Computed values

- O-covered Mo(110) (0.50 ML, threefold sites, 2×1), surface Mo atom (bonded to O and 10 Mo, and to N of the adsorbate; 0.9 Å below the adsorbate-free surface's top heavy atom) beside intact adsorbed Hf(NEtMe)4, coverage 0.55 per nm²: r²SCAN+rVV10 (remark: at best metastable, as a reacted form is lower) bond length Mo-O 2.07 Å, shortest bond length Mo-Mo 2.58 Å, longest bond length Mo-Mo 3.36 Å, bond length Mo-N (to the adsorbate) 2.44 Å